With HLE17, we obtain for C$_{18}$H$_{10}$Cl$_2$O$_2$Se$_2$ in P$\bar{1}$ a calculated E$_{gap}$ of 1.34 eV.
Calculations on CdZn$_5$Fe in Ama2 with PBEsol yield a mass density of 7.908 g/cm3, a mean nearest-neighbour distance of 2.498 Å, an a of 8.213 Å, a lattice parameter b of 6.676 Å, a lattice parameter c of 7.586 Å and an average distance from the Zn site to its first coordination shell of 2.670 Å.